Computed values

formula  symmetry  theory  mean electron mass [electron masses]
potassium lithium phosphide (KLi$_{2}$P)  R3m, no. 160  BLYP  0.23